- TiVInC (titanium vanadium indium carbide) (No. 187): DFT (PBEsol) min. optical phonon freq. at Γ (imag. as negative) 67.95 cm-1, e-ph resistivity at room temperature (I ∥ ab) 34.51 μΩ·cm, ρph(300 K) along c 70.59 μΩ·cm, dimensionless electron–phonon coupling λel-ph 0.248, mean free path of electrons at room temperature 7.206 nm
- La4Pt4IBr3 (No. 8): r2SCAN+D3(BJ) (remark: doubtful: two programs disagree under rVV10) effective mass of electrons 5.53 mₑ
- Ba3Sr3As2PBr3 (No. 8), +3.6% biaxial strain in (010), no Poisson relaxation: BEEF-vdW theoretical Eg 1.58 eV
- Eu4SeTe3 (No. 166): SevenNet-0 (machine-learned potential) min. optical phonon freq. at Γ (imag. as negative) 38.78 cm-1